| formula | symmetry | system | theory | remark | result |
|---|---|---|---|---|---|
| BeSiCS | - | sheet, two layers, turned 180°, S over C | PBE+D3(BJ) | doubtful | work function Φ 4.88 eV |
| Pb2SiGeC4 | P3m1 | 2 + 2 superlattice | DFT-PBE | - | electron effective mass m* 0.07 m0 |
| InSn | No. 123 | 1 + 1 superlattice | DFT (LDA) | - | product of resistivity and electron mean free path along the c direction 7.531 10⁻¹⁶ Ω m² |
| LaPt2GeSi | P4/nmm | - | MS2 | - | near-Fermi-level density of states (DOS, window half-width ≈ 0.4 eV) 0.502 states/eV per atom |
| HfTiTa2Nb2C6 | No. 156 | 1 + 1 superlattice | DFT-r2SCAN | - | V/N 11.2 Å³ per atom |
| CdHgZn2Se2Te2 | No. 25 | 1 + 1 superlattice | RPBE | - | electron effective mass m* 0.05 m0 |
| Au3CuSn4 | No. 10 | - | DFT-r2SCAN | - | average distance d_avg from Sn to the 6 nearest atoms 2.839 Å |
| InGaSe2 | - | sheet, two layers, turned 180°, Se over a hollow | r2SCAN+rVV10 | doubtful | CBM depth below vacuum 4.69 eV |
| ZnCdSeTe | P3m1 | 2 + 2 superlattice | PBE+D3(BJ) | doubtful: the gap is so narrow that the bands may be crossed or inverted | calculated energy band gap 0.13 eV |
| GaAlS3 | No. 9 | - | DFT-PBE | - | formation enthalpy -0.86 eV atom⁻¹ |
| MgZnPI | Pm | 1 + 1 superlattice | WC | - | electron effective mass m* 0.18 m0 |
| VNbO4 | I-4m2 | - | DFT-r2SCAN | - | near-Fermi-level density of states (DOS, window half-width ≈ 0.4 eV) 0.318 states/eV per atom; near-EF spin polarization 84.93 %; maximum local spin moment 1.777 Bohr magnetons |
| In4N2SbAs | Pmm2 | 1 + 1 superlattice | DFT-PBEsol | - | formation enthalpy 0.17 eV atom⁻¹ |
| YAlSi | No. 63 | - | PW91 | - | calculated energy band gap 0.00 eV |
| CdHgTe2 | No. 3 | 2 + 2 superlattice | DFT-PBE | doubtful: the gap is so narrow that the bands may be inverted | electron effective mass m* 0.18 m0 |
| ScNbRuFe | P4mm | - | DFT (LDA) | doubtful | maximum local spin moment 0.000 Bohr magnetons |
| BaSrTi2O6 | No. 51 | 2 + 2 superlattice | SevenNet-l3i5 (machine-learned potential) | - | V/N 12.7 Å³ per atom |
| LiAgF | No. 12 | 2 + 2 superlattice | AM05 | - | V/N 13.8 Å³ per atom |
| WS2 | - | freestanding sheet, two layers, turned 180°, S over S | rev-vdW-DF2 | - | VBM depth below vacuum 5.74 eV |
| Ta2PSbS2 | No. 8 | - | revPBE | - | calculated energy band gap 0.00 eV |
| FeCoNi | No. 107 | - | DFT-PBE | doubtful: it includes the strain energy of another functional's geometry | formation enthalpy 0.01 eV atom⁻¹ |
| CrFe | No. 129 | 2 + 2 superlattice | SevenNet-0 (machine-learned potential) | not the ground state | formation enthalpy -0.06 eV atom⁻¹ |
| NbS2 | - | sheet, two layers, parallel, S over S | DFT-r2SCAN | - | work function Φ 6.23 eV |
| CoI2 | - | freestanding sheet | rev-vdW-DF2 | - | near-Fermi-level density of states (DOS, window half-width ≈ 0.2 eV) 0.874 states/eV per atom; near-EF spin polarization 99.10 %; maximum local spin moment 0.893 Bohr magnetons |